RPBE-D3(0) on r2SCAN+rVV10 geometries run on one selenium atom on free-standing monolayer hexagonal BN with a four-atom pore made by removing one N and its three neighbours (remark: r2SCAN+rVV10 missed the one such barrier measured; bonds of the sheet break open; the top is no saddle, but the path's highest minimum; partly strain, at r2SCAN+rVV10's lattice constant) finished: energy relative to the free atom (at the transition state for passing through) = -4.33 eV, energy relative to an adatom on the pristine sheet (at the transition state for passing through) = -3.93 eV
r2SCAN+rVV10 run on single Cd atom on freestanding GaS monolayer with one S vacancy in the top S layer (remark: this method missed its lab check) finished: energy relative to the free atom (at the transition state for passing through) = 1.71 eV, energy relative to bulk Cd (at the transition state for passing through) = 3.04 eV, energy relative to an adatom on the pristine sheet (at the transition state for passing through) = 1.86 eV
HSE06-D3(BJ) on r2SCAN+rVV10 geometries run on one Si atom on free-standing graphene with a trivacancy (remark: r2SCAN+rVV10 missed the one such barrier measured; bonds of the sheet break open; the top is no saddle, but the path's highest minimum; partly strain, at r2SCAN+rVV10's lattice constant) finished: energy relative to the free atom (at the transition state for passing through) = -8.35 eV, energy relative to an adatom on the pristine sheet (at the transition state for passing through) = -7.81 eV
rev-vdW-DF2 on r2SCAN+rVV10 geometries run on isolated Sc atom on defective free-standing ML 1T-HfS2 (one V_S, upper S sublayer) (remark: the same calculation in r2SCAN+rVV10 missed its lab check; may not be converged) finished: energy relative to the free atom (at the transition state for passing through) = -2.04 eV, energy relative to an adatom on the pristine sheet (at the transition state for passing through) = 2.36 eV